lanthanum bismuth sulfide (La3Bi2S) [P-3m1] by MACE-MPA-0 (machine-learned potential) (remark: without LO-TO splitting) -> highest zone-center phonon 190 cm-1
intermetallic Fe7Co [Fmmm] by DFT (PBEsol) (remark: doubtful) -> bulk modulus 227 GPa
intermetallic Rh5Ni [P4/mmm], (110)-oriented surface, 3.8 Å slab by HSE12 (remark: doubtful: it includes the strain energy of another functional's geometry) -> surface energy 2.69 J/m2
ReGa3 [P42/mnm], (100) surface, 6.5 Å film by SevenNet-l3i5 (machine-learned potential) -> surface energy 1.39 J/m2
cesium potassium mercury arsenide (Cs2K2HgAs2) [R-3m], neutral point defect Hg_As, 28-atom supercell, referenced to the pure elements by DFT-LDA (remark: doubtful: it includes the strain energy of another functional's geometry) -> formation energy 1.45 eV
titanium tantalum selenide (TiTa2Se4) [C2/m] by HSE06 hybrid DFT -> density of states within about 0.2 eV of the Fermi level 0.125 states/eV per atom, spin polarisation near the Fermi level -29.84 %, largest spin moment on one atom 1.267 μB
Hf2PtSe4S2 [Cm] by r2SCAN+D3(BJ) (remark: doubtful) -> electron effective mass 0.95 m_e
KPSe5Ti [C2/m], (001)-oriented surface, 13.1 Å slab by DFT (PBEsol) -> electron affinity 4.62 eV
lanthanum zirconium antimonide (La3ZrSb5) [P6_3/mcm] by HSE06 hybrid DFT -> density of states within about 0.4 eV of the Fermi level 0.277 states/eV per atom
yttrium scandium aluminum nitride (Y2Sc3AlN6) [C2], point defect Cd_Sc (site 2 of 3), site fraction 1/9 by r2SCAN+SOC -> substitution energy 5.81 eV
iron aluminum silicide (Fe5Al2Si) [Fmmm], neutral point defect Si_Al, periodic cell with 32 atoms by r2SCAN meta-GGA -> spin polarisation near the Fermi level 1.52 %, net spin moment of the cell 0.355 μB, largest spin moment on one atom 2.570 μB
BrCoSe [C2/m], free-standing 2D crystal, 2 layers thick by HSE06 hybrid DFT -> ionization potential 6.43 eV
iron palladium aluminum boride (Fe2PdAl2B2) [Cmmm], neutral point defect Fe_Al, periodic cell with 35 atoms by HISS -> density of states within about 0.4 eV of the Fermi level 0.171 states/eV per atom, spin polarisation near the Fermi level -3.30 %, net spin moment of the cell 23.62 μB, largest spin moment on one atom 3.288 μB
indium(III) bromide (InBr3) [C2/m], free-standing 2D crystal, 1-layer by HSE06+D3 -> computed smallest direct gap 4.287 eV
TiTe [P4/nmm] by HSE06+D3(BJ) -> density of states within about 0.4 eV of the Fermi level 0.494 states/eV per atom
gallium aluminum arsenide (GaAlAs2) [P1], point defect Te_As (site 1 of 6), site fraction 1/12 by DFT-LDA (remark: doubtful: it includes the strain energy of another functional's geometry) -> substitution energy 0.93 eV